First-principles data

crystal & symmetry & functional & result & measured \\
\hline
CaBiO2Br & I4mm & r2SCAN+rVV10 & enthalpy of formation -2.16 eV per atom & - \\
K2BaI4 & I-42d & r2SCAN meta-GGA & D_calc 4.03 g/cm³; signed distance to the hull of all other phases (positive above) 9 meV per atom; cohesive energy (E_coh) 3.12 eV per atom & K2BaI4 (I-43d): density 4.12 g/cm³ (Eu-doped) \\